Simulation summary

Formula  Symmetry  Case  Method  Result
D022 VPt₃  I4/mmm  zirconium dopant on a platinum site (Zr_Pt) (site 2 of 2), 1 in 27  GGA-PBEsol  substitutional energy -1.13 eV
NiAs-type scandium monotelluride(11-20) surface  -  18.2 Å film  GGA-PBEsol  work function 3.43 eV
ScCoCuSn  F-43m  neutral cobalt on the scandium site (CoSc), 32-atom cell  r²SCAN  average outward breathing displacement of the defect's nearest neighbours -0.205 Å; maximum host-atom displacement 0.277 Å
InGa2P2Sb  Cm  (010) surface, 4.1 Å film  sX-LDA  computed energy gap 2.00 eV
Ni₅Cu(11-20) surface  P-6m2  3.7 Å film  r²SCAN  D(E) averaged from about 0.2 eV below to about 0.2 eV above EF 0.926 states/eV per atom; spin polarisation in the vicinity of the Fermi level -63.40 %; highest spin moment of any atom 0.911 μ_B
4H-NbSe2  P-6m2  Zn substituting for Nb (site 1 of 3), 25% Zn  optB88-vdW  D(E) averaged from about 0.4 eV below to about 0.4 eV above EF 0.642 states/eV per atom
Hf3Ti2W3C4  P3m1  neutral Ti-on-W antisite (site 1 of 3), 48-atom cell  r2SCAN+rVV10+SOC  D(E) averaged from about 0.4 eV below to about 0.4 eV above EF 0.672 states/eV per atom
La2Pd6Sn  P-3m1  -  r²SCAN  formation energy from the elements -0.80 eV per atom